Computed values

Al5GaN5P (Cm, monoclinic), neutral N-site vacancy (site 5 of 5), supercell size: 36 atoms, reference: pure elements; DFT (PBEsol); formation energy: 4.89 eV
NiIr2 (Pnma, orthorhombic); HISS; calculated band gap: 0.00 eV
Mg2PtGaO6 (R3); r2SCAN+D3(BJ); density of states within about 0.4 eV of the Fermi level: 0.436 states/eV per atom
Bi2Ni (Pa-3, cubic), (110) slab, film thickness 6.9 Å; DFT (PBEsol); work function: 4.12 eV